We ran r²SCAN on the ruthenium interstitial (Ru_i) in rutile F2Mg in P42/mnm and found that its Ru–F nearest-neighbour bond length for charge -2 is 2.32 Å.